When In$_\text{Pb}$ (site 1 of 4) in Pb$_{6}$S$_{5}$Se [P2/m] (1 in 12) is calculated with GGA-PBEsol, the substitution energy is 0.49 eV.
We ran GGA-PBEsol on In$_\text{Ge}$ in ordered Ge$_{0.5}$Sn$_{0.5}$O$_{2}$ [Cmmm] (1 in 4) and found that its substitution energy is 2.19 eV.
When Ga substituting for Si in beta-Si3N4 [P63/m] (1 in 12) is calculated with GGA-PBE (remark: doubtful: it includes the strain energy of another functional's geometry), the substitution energy is 3.35 eV.
We ran GGA-PBE on Au$_\text{Co}$ in TiNbCo$_{4}$ [F$\bar{4}$3m] (1 in 16) (remark: doubtful: it includes the strain energy of another functional's geometry) and found that its substitution energy is 0.90 eV.
We ran PET-OMat-S+D3(BJ) (machine-learned potential) on Ge$_\text{P}$ (site 1 of 4) in In$_{4}$GaP$_{4}$As [Cm] (1 in 12) and found that its substitution energy is 1.32 eV.
When In$_\text{Zn}$ in ordered Mg$_{0.5}$Zn$_{0.5}$O [Cm] (under -1.5% of biaxial strain in the (10-10) plane ({211} on the underlying cubic axes), 1 in 9) is calculated with GGA-PBE (remark: doubtful: it includes the strain energy of another functional's geometry), the substitution energy is 1.29 eV.
We ran AM05 on Bi$_\text{Ge}$ (site 3 of 4) in ordered Sn$_{0.125}$Si$_{0.375}$Ge$_{0.5}$ [P3m1] (1 in 16) (remark: doubtful: it includes the strain energy of another functional's geometry) and found that its substitution energy is 1.23 eV.
When Ta$_\text{Zr}$ in ordered Zr$_{0.4}$Ti$_{0.6}$N [R$\bar{3}$m] (1 in 8) is calculated with r²SCAN, the substitution energy is 1.56 eV.
We ran GGA-PBEsol on Se$_\text{As}$ (8-fold site) in RbCd$_{4}$As$_{3}$ [R$\bar{3}$m] (1 in 12) and found that its substitution energy is -0.34 eV.
When Br$_\text{S}$ (next to 3 Re) in MoRe$_{3}$S$_{4}$Te$_{4}$ [R3m] (1 in 8) is calculated with SCAN (remark: doubtful: it includes the strain energy of another functional's geometry), the substitution energy is 1.76 eV.
When Ti$_\text{Zr}$ in ordered Hf$_{0.5}$Zr$_{0.5}$O$_{2}$ [P$\bar{4}$m2] (1 in 4) is calculated with GGA-PBE, the substitution energy is 1.47 eV.
We ran PET-OMat-S+D3(BJ) (machine-learned potential) on Te$_\text{Cl}$ in Ti$_{2}$N$_{2}$ClBr [R3m] (1 in 4) and found that its substitution energy is 2.80 eV.
When Si$_\text{Ga}$ (site 2 of 2) in ordered Ga$_{0.4}$Al$_{0.6}$As [Cm] (1 in 6) is calculated with PBE+D3 (remark: doubtful), the substitution energy is 1.50 eV.
We ran revPBE on Zn$_\text{Co}$ in CoNiSi$_{4}$ [P4/mmm] (1 in 4) (remark: doubtful: it includes the strain energy of another functional's geometry) and found that its substitution energy is 3.50 eV.
We ran GGA-PBE on C$_\text{N}$ in molybdenum mononitride (MoN) [P3m1] (1 in 18) and found that its substitution energy is -0.15 eV.
When Ag substituting for Mg (site 2 of 2) in Mg4GeSnO8 [P3m1] (1 in 8) is calculated with LAK (remark: doubtful: it includes the strain energy of another functional's geometry), the substitution energy is 6.07 eV.